{"compound": "RbKBa2Sb2", "space_group": "P-6m2", "method": "r2SCAN", "formation energy [eV per atom]": -1.01}
{"compound": "Ag3In2", "space_group": "C2/m", "method": "r2SCAN", "formation energy [eV per atom]": 0.03}
{"compound": "BaHg4Sb2", "space_group": "C2/m", "method": "r2SCAN", "density of states within about 0.2 eV of the Fermi level [states/eV per atom]": 0.369}
{"compound": "HfCoIn5", "space_group": "P4/mmm", "method": "r2SCAN+rVV10", "volume [Å³ per atom]": 20.4}
{"compound": "BaPdGa", "space_group": "P21/c", "method": "rev-vdW-DF2", "remark": "doubtful: it includes the strain energy of another functional's geometry", "formation energy [eV per atom]": -0.64}
{"compound": "Tl2MnSiTe4", "space_group": "I-42m", "method": "r2SCAN+rVV10", "mean electron effective mass [electron masses]": 0.46}
{"compound": "tetragonal perovskite strontium tin oxide", "system": "at 3 GPa", "method": "HSE06", "computed band gap [eV]": 3.75, "measured": "SrSnO3 (orthorhombic, Pnma) at ambient pressure: optical gap 3.88 eV (powder, UV-Vis reflectance)"}
{"compound": "MnZn2InN", "space_group": "P4/mmm", "system": "on the lattice of MnCo2InN", "method": "vdW-DF2", "net magnetic moment [μB per atom]": 0.45}